Calculated properties

Compound  Space group  Case  Functional  Result
BiMgBaF  P4/nmm  Na substituting for Mg  the study of a defect (r2SCAN+rVV10, against HSE06's band edges)  ΔHf of the defect at EF = E_VBM + Eg/2 in its most favorable growth limit 0.21 eV
half-Heusler PtYSb  -  -  r2SCAN+rVV10  net spin moment 0.00 μB per atom
Mg17GaAl11  Cm  -  r²SCAN  net spin moment 0.00 μB per atom
PuPS4  P-1  -  r2SCAN+rVV10  shear modulus 11 GPa; Young's modulus (Y) 28 GPa
Y4BiTe3  I4/mmm  -  r2SCAN+rVV10  shear modulus 31 GPa; Young's modulus (Y) 81 GPa
(010)-oriented TiHf2N2 surface  C2/m  -  r²SCAN  surface energy 1.77 J/m^2
In4Pt4Sr3  Immm  neutral In vacancy  r²SCAN  total magnetic moment change ΔM upon vacancy formation 0.00 Bohr magnetons
spinel CdY2Se4  Fd-3m  start: r²SCAN  G0W0@r2SCAN  min. Eg^dir (G0W0, r2SCAN start) 2.03 eV; smallest vertical gap minus band gap by single-shot GW on r2SCAN orbitals 0.00 eV